{"compound": "CsYSe2", "space_group": "No. 160", "method": "HSE", "V/N [Å3/atom]": 32.6}
{"compound": "OsGaIn", "space_group": "No. 107", "method": "PET-OMat-S (machine-learned potential)", "remark": "without LO-TO splitting", "ω_max(Γ) [cm⁻¹]": 214}